DFT results

[r²SCAN] Cl substituting for Si at the Σ5 (310)[001] symmetric tilt grain boundary in fluorite CoSi2, substituting for Si 1.2 Å from the boundary plane, one solute atom per 0.89 nm² (remark: not checked against measurements): E_seg relative to a substitutional site in bulk CoSi2 (negative if bound) = -0.51 eV
[GGA-PBEsol] Sb_Si at the coincidence-site-lattice interface between Si-terminated CoSi2(111) and bcc Ta(110), 1 solute per 1.22 nm², 5:8 surface unit cell match, twist angle 24.7°, Ta strain 0.5% and -1.5% (remark: not checked against measurements; an idealized interface, with no sites tried inside the Ta): impurity segregation energy at the most favourable site with respect to a substitutional lattice site in bulk CoSi2 (negative = exothermic) = -0.05 eV